[RPBE on rescaled r2SCAN geometries] Rh in Fm-3m, #225, suspended (111)-oriented film, 0.66 nm in thickness,, 3-atomic-layer slab, ordered O adsorption on the top side at a coverage of 8 × 10¹⁴ atoms/cm² (remark: not checked against measurements): E_ads per O atom (vs. ½ O2, negative = exothermic, ZPE excluded) = -1.42 eV
[ωB97M-V//ωB97X-D3(BJ)] removal of one neutral bromine atom from gaseous GeFBr⁻ to leave GeF⁻ (remark: not checked against measurements): energy change on dissociation at 0 K = 3.83 eV
[HSE06 on r2SCAN geometries] amorphous In-Ga-Zn oxide (In:Ga:Zn = 1:1:2), O atom (bonded to 1 Ga and 3 Zn; 2.91 Å from the defect) at interstitial H (charge -1; as H on metal; nearest metals Zn at 1.7 Å, In at 1.9 Å, Zn at 2.3 Å, Zn at 2.9 Å and Ga at 3.1 Å) (remark: such values missed their lab check; a learned potential made the glass; usually not the lowest form at this charge; includes a lasting rearrangement of the glass; the sign means little, as η is near 1): C_Q (e²qQ/h) of ¹⁷O = -1.20 MHz
[r2SCAN+rVV10] Co-substituted m-phase Hf0.5Zr0.5O2 (P21/c) with a Co cation fraction of 9.38% and a compensating O-vacancy fraction of 4.69%, stress-free, Zr15Hf14Co3O61 SQS supercell, one configuration: one third of the trace of the static dielectric tensor at fixed strain = 17.6, lowest principal static κ at fixed strain = 15.5, intermediate principal static dielectric constant at constant strain = 18.3, highest principal static relative permittivity at constant strain = 19.0